Computed values

MnP-type platinum silicide (100), 5.6 Å thick film by DFT (PBE) → work function Φ 5.1 eV; vs measured: PtSi (Pnma): work function 5.4 eV (300 K)
ordered CdS0.5Se0.5 (No. 156), arsenic-on-sulfur substitution (As_{S}) (site 2 of 2), x_As = 25% by DFT (PBEsol) → a 4.199 Å, c lattice constant 14.04 Å, average nearest-neighbor distance at the 4-coordinate dopant site 2.642 Å, change in cell volume per atom 1.189 %
MnHgSeTe (11-20) (No. 156), 4.4 Å thick film by DFT (PBEsol) (remark: not the ground state) → E_vac − E_CBM 4.3 eV
HfTiN (100) (No. 65), 3.5 Å thick film by SevenNet-0 (machine-learned potential) → specific surface energy 1.7 J/m2